Calculated properties

compound, symmetry, functional, cell volume per atom [Å^3/atom]
LaHfCoSi, #11, DFT (r2SCAN), 20.6
CsZnBi, #63, DFT (r2SCAN), 45.5
Ta₂MoO₇, #15, r²SCAN+U, 11.9
GaRuNbO6, P312, DFT (r2SCAN), 10.6
Mn₂TaAl, #225, DFT (PBEsol), 13.0
Y₃SbO₆, #199, DFT (r2SCAN), 15.2
CuGa₃O₅, #194, DFT (r2SCAN), 10.7
GeTaN₃, #166, DFT (r2SCAN), 12.5
Ni₈Be₃AlSi₄, #146, DFT (r2SCAN), 10.4
MnRhIr, #123, DFT (r2SCAN), 13.7
FeTiAsSe2, P21/m, r²SCAN+rVV10, 18.3
TaNb₂Se₅, #14, r²SCAN+rVV10, 21.3
CuMgO₂, #123, r²SCAN+U, 10.0
TiGeMoO₆, #113, hybrid DFT (HSE06), 10.3
Bi₂Cu₂Se₅, #12, r²SCAN+rVV10, 25.1
Mn₂VTe₅, #61, r²SCAN+rVV10, 27.3
Ni₂WO₄(O₂), #7, r²SCAN+U, 10.3
AgCuPtS2, Cmc21, r²SCAN+rVV10, 18.4
Ba₂AgC, #2, DFT (r2SCAN), 33.3
AuVSe₃, #6, r²SCAN+rVV10, 24.1
LiCuMn₃Se₄, #156, DFT (r2SCAN), 21.7
NaCu2O2, C2/m, r²SCAN+U, 11.7
CoSnNbO₆, #150, r²SCAN+U+rVV10, 10.6
Co₃Ni₄Pt, #123, DFT (r2SCAN), 11.4
TiTa3N6, Cmm2, DFT (r2SCAN), 10.1
Ta₂SbO₇, #15, r²SCAN+rVV10, 12.2
MnFe₃B₂, #43, DFT (r2SCAN), 9.4
Al₂HfN₃, #186, DFT (r2SCAN), 11.1
Sc₃TiMnP₅, #187, r²SCAN+rVV10, 17.1
Cs₂NiFeO₄, #148, r²SCAN+U, 18.2
TaOI2Br, Cm, r²SCAN+rVV10, 29.6
Cu2ZnMn(AsO4)2, P21/m, r²SCAN+U, 12.0